With DFT (r2SCAN), we obtain for CoIn12Ni in No. 139 ((110) biaxial strain, ε = -0.75%) a density of states within about 0.4 eV of the Fermi energy of 0.517 states/eV per atom and an average in-plane stress (σxx + σyy)/2 (tensile > 0) of -0.750 GPa.
Calculations on Ga2Y3Zn in No. 139 with DFT-PBEsol yield a density of states within about 0.4 eV of the Fermi energy of 0.593 states/eV per atom.